Calculated properties

Formula  Symmetry  System  Method  Remark  Result
InAl2As3  Cc  (010) surface, 12.3 Å film  r²SCAN  -  surface energy 0.72 J/m²
rock-salt InSe  Fm-3m  Gd substituting for In, 1 in 16  GGA-PBEsol  -  lattice constant a 5.838 Å; mean distance from the doped site to its 6 nearest neighbours 2.867 Å; change in volume per atom 1.447 %
NiIn$_{3}$  P4$_{2}$/mnm  (100) face, 13.5 Å thick layer  vdW-DF-cx  doubtful: it includes the strain energy of another functional's geometry  surface energy 0.90 J/m²
TiV2Ir  Ama2  (110) surface, 9.8 Å film  vdW-DF-C09  -  work function 3.64 eV